Simulation summary

Crystal	System	Method	Indium-115 quadrupole coupling constant eQV_zz/h [MHz]	Atomic spin population (Voronoi partitioning) [electrons]
bixbyite In2O3	Mo at the In position neighboring Al at the In position, charge +2, spin 1/2, on the In site with 6 O at a mean 2.18 Å and the In site with 6 O at a mean 2.19 Å, about C1 symmetry, nucleus: In with 6 O at 2.11 to 2.27 Å, 3.34 Å from the atom with the most spin	DD-PBE0 on HSE06 geometries	136	0.010